r2SCAN run on CsAlCl4 (Pnma), S substituting for Cl (site 1 of 3), 1 in 32 finished: ΔE_sub = 2.96 eV
vdW-DF3-opt1 run on Cs4BeAs2 (R-3m, #166) finished: E_f = -0.49 eV atom⁻¹